| formula | symmetry | system | method | remark | result |
|---|---|---|---|---|---|
| rocksalt lead sulfide | - | Li at an interstitial site | HSE06 | a lower state may be missing; this method missed its lab check | maximum stable charge state, q_max 1 e; lowest stable defect charge state 0.00 e |
| low quartz (silica) | - | complex of Si-site Mg and Si-site Mg, charge -1, spin 1/2, about C1 symmetry, nucleus: O with 1 O at 1.32 Å and 1 Si at 1.70 Å, 1.32 Å from the atom with the most spin | r²SCAN on HSE06 geometries | - | ¹⁷O quadrupole coupling constant -13.7 MHz; ∫(ρ↑ − ρ↓) dV over the atom's Voronoi cell 0.267 electrons |
| clean W(110) | - | ordered monolayer of the carboxylic acid C7HF5O2 (R-COOH → RCOO* + ½ H2, R = pentafluorophenyl), 4.04 molecules per nm², 2 per cell | rev-vdW-DF2 | this kind of calculation missed its lab check; such changes were mostly too negative | work function change upon coating -0.07 eV |
| isolated Ag adatom at a close-packed step edge of Ta(110) | - | - | GGA-PBEsol | the same calculation in r2SCAN+rVV10 missed its lab check on barriers; the search for paths was incomplete | hopping activation energy on the upper side of the step, on the terrace 0.310 eV; activation energy for adatom hopping along the foot of the step 0.303 eV; hopping barrier for interlayer transport down the step, measured from the upper-edge site 0.514 eV; E_ES (hopping), descent saddle relative to terrace saddle 0.399 eV |
| the first intermediate in the aqueous cleavage of the Si-N bond of Si(CH3)(NH2)2-NHSiH3 (a cluster model of SiCN) by F⁻ with NH4⁺ | - | 3 further explicit waters, etchant at 1 mol/L, its parts already together, associative path; at this point: adduct | B3LYP-D4/C-PCM | - | distance between the central Si and the leaving N 1.744 Å; Si–F bond distance (new bond) 1.741 Å; angle of the new bond relative to the bond to the leaving group 90 degrees |
| MoO2Cl2 on GaAs(110) with OH on all top Ga sites and H on all top As sites, one per site | - | coverage 0.74 per nm², reacted: split into MoO3Cl (with O from the surface, unbound) and Cl (on Ga), 1 Mo-Cl bond opened | r²SCAN+rVV10 | not checked against measurements; the surface is metastable, as it has a lower form; other products may be lower | reaction energy for chemisorption from the gas, with reaction at the surface (negative = exothermic) -1.75 eV |
| gas-phase ligand-exchange reaction GaF3 + SiH(CH3)3 → GaHF2 + SiF(CH3)3 | - | - | transition-state theory with Eckart tunneling on CCSD(T)//ωB97X-D3(BJ) | not checked against measurements; overstated, as the saddle lies below the reactants; its basis overbinds saddles with such heavy atoms, so the barrier is probably too low | log₁₀[k_∞(100 °C)/(cm³ molec⁻¹ s⁻¹)] -12.7; log₁₀[k_∞(200 °C)/(cm³ molec⁻¹ s⁻¹)] -13.1; log₁₀[k_∞(300 °C)/(cm³ molec⁻¹ s⁻¹)] -13.3; log₁₀[k_∞(400 °C)/(cm³ molec⁻¹ s⁻¹)] -13.4 |
| single C atom inserted into amorphous Ta50C25N25 | - | in one cell, at the highest saddle of the easiest endless path, with nearby atoms C 1.33, Ta 1.96, Ta 2.23, Ta 2.34 Å away, without zero-point energy | PBEsol on rescaled r²SCAN geometries | not checked against measurements; exchange with the host's own atoms wasn't searched, and may be easier; for H in metallic glasses such barriers are mostly above the measured ones; a learned potential made the glass | apparent activation energy of permeation per atom, diamond reference 2.66 eV; diffusion activation energy 3.15 eV |
| bare Si(100) slab with p(2×2) dimer buckling | - | Cl atom (in ClMoO2; bonded to Mo) of reacted MoO2Cl2 (split into ClMoO2 (on Si) and Cl (on Si)), coverage 0.85 per nm² | PBEsol ΔSCF on r²SCAN+rVV10 geometries | not checked against measurements; other products may be lower | E_B(Cl 2p3/2) − E_B(Cl 2p3/2, Cl bonded to Mo in MoO2Cl2 gas) -2.73 eV |
| Ga2O3 in the amorphous state | - | O atom (bonded to 3 Ga; 3.13 Å from the defect) at interstitial H (charge +1; as a hydroxyl; nearest metals Ga at 2.4 Å, Ga at 2.4 Å, Ga at 2.8 Å, Ga at 3.0 Å and Ga at 3.3 Å) | LAK on r²SCAN geometries | such values missed their lab check; a learned potential made the glass | electric quadrupole coupling constant C_Q of the O-17 nucleus 5.34 MHz |
| ruthenium (Ru) | P6_3/mmc | ordered substitutional alloy with Te occupying 1/16 of the Ru sites, neutral Ru15Te cell of symmetry P-6m2, in tension along [0001], other stresses relaxed | r²SCAN | run without spin, though a magnetic state lies lower at the highest stress | deformation energy ΔE at 11.2% strain in tension 193.2 meV per atom; deformation energy ΔE at 12.5% strain in tension 230.1 meV per atom; deformation energy ΔE at 15% strain in tension 294.1 meV per atom |
| layered hexagonal phase of ZnO containing sodium at 16.7% and indium at 16.7% of the cation sites, constrained to stay flat | - | stress-free, one quasi-random Zn32Na8In8O48 cell | HSE06 on r²SCAN+rVV10 geometries | not checked against measurements | valence band offset relative to the wurtzite phase (anion-aligned) -0.08 eV; conduction band minimum relative to that of the wurtzite phase, anion-aligned 0.14 eV |
| zinc-blende ZnS(110), with one H2S for each top Zn, a third of them split into SH and H | - | Zn atom (in C2H5Zn; bonded to C, and to 3 S of the surface) of the adsorbed product of the step S-H* + ZnEt2 → S-ZnEt* + C2H6, coverage 0.82 per nm² | HSE06 ΔSCF on r²SCAN+rVV10 geometries | not checked against measurements; the surface is metastable, as it has a lower form; the product may have lower forms | chemical shift of the Zn 2p3/2 binding energy relative to Zn bonded to 2 C in gaseous ZnEt2 -2.49 eV |
| (Ca, Ti)-codoped w-Al0.67Sc0.33N with Ca on 2.08% and Ti on 2.08% of cation sites | - | stress-free, one quasi-random Al30Sc16TiCaN48 cell, uniform polarization reversal through the layered hexagonal structure | r²SCAN+rVV10 | this method missed its lab check; real films switch at far lower fields | intrinsic coercive field from the maximum slope of the switching path, forward 11.5 MV/cm; intrinsic E_c from the steepest slope of the path (backward) 11.0 MV/cm |
| (V_O + 2H) defect near the interface of orthorhombic Hf0.5Zr0.5O2(100) on an amorphous SiO2 layer | - | 3.0 Å into the orthorhombic Hf0.5Zr0.5O2 from interface 1 | HSE06 | one site in one model; a metastable level; this method missed its lab check | Fermi energy, from the orthorhombic Hf0.5Zr0.5O2 VBM, at which charge states +2 and +1 are equally stable 4.80 eV; Fermi energy, from the orthorhombic Hf0.5Zr0.5O2 VBM, at which charge states +1 and 0 are equally stable 2.36 eV |
| N vacancy with added H near the Si3N4/Si(001) interface | - | 0.3 Å into the amorphous Si3N4 from interface 1 | HSE06 | one site in one model; the defect moves or rebonds away from this site; this method missed its lab check | isotropic hyperfine coupling constant A_iso of the 29Si nucleus with the most spin density, charge state +1 -307.5 MHz |